Simulation summary

At the r2SCAN level, S at the Σ9 (114)[1-10] symmetric tilt grain boundary in fcc Cu (substituting for Cu 1.0 Å from the boundary plane, one solute atom per 1.08 nm²) (remark: this method missed its lab check) shows an impurity segregation energy with respect to the substitutional position in bulk Cu (negative = attractive) of -0.36 eV.